Simulation summary

In2YAlN4 (P3m1), +0.75% biaxial strain in the (0001) plane by HSE06@PBE -> calculated minimum direct band gap 1.580 eV
AuAg (Fd-3m) by LDA -> density of states N(E) averaged over approximately E<sub>F</sub> ± 0.4 eV 0.317 states/eV per atom
Mn6GaSnC2 (P4/mmm) by LDA -> net magnetization 0.7 μB per atom
Ga2TaNbN4 (P-6m2) by PET-OMat-S (machine-learned potential) -> volume per atom 10 Å³/atom
Zr<sub>2</sub>SiN<sub>3</sub> (P-3m1) by PBEsol (remark: without LO-TO splitting) -> highest optical phonon frequency at Γ 657 cm⁻¹
PtCo<sub>3</sub>Rh (R3m), biaxial ε<sub>∥</sub> = +1.6%, (0001) plane by MACE-MPA-0 (machine-learned potential) -> volume per atom 13 Å³/atom
Co<sub>6</sub>FeMn (P4/mmm) by MEAM (force field) -> arithmetic mean of the Voigt and Reuss shear moduli 77.49 GPa, E<sub>VRH</sub> 205.9 GPa, second-order elastic constant C<sub>11</sub> 267.5 GPa, second-order elastic constant C<sub>12</sub> 170.3 GPa, second-order elastic constant C<sub>13</sub> 164.9 GPa, second-order elastic constant C<sub>33</sub> 266.6 GPa
tantalum arsenide (TaAs) (I4<sub>1</sub>md), biaxial ε<sub>∥</sub> = -0.75%, (001) plane by LDA -> calculated energy band gap 0.0 eV
ordered Zr<sub>0.5</sub>Ti<sub>0.5</sub>Si (Cmmm) by PBEsol -> lowest ω<sub>opt</sub>(Γ) (< 0 if imaginary) 72.90 cm⁻¹
SnGe<sub>2</sub>O<sub>6</sub> (C2), biaxial ε<sub>∥</sub> = +1%, (010) plane by PBE (remark: doubtful) -> m<sub>h</sub>* (harmonic average over directions) 5.205 m_0
PdPt<sub>3</sub>GeSi<sub>3</sub> (Pm), ε = +2% along [100], all other strain components zero by LDA -> density of states N(E) averaged over approximately E<sub>F</sub> ± 0.2 eV 0.240 states/eV per atom, strain energy 4.493 meV/atom, σ<sub>uniaxial</sub> (tensile > 0) 5.070 GPa
In<sub>4</sub>SiO<sub>8</sub> (C2/m), 1.5 GPa by r²SCAN -> maximum distance from Si to its first-shell neighbors 1.692 Å, ΔV/V -2.303 %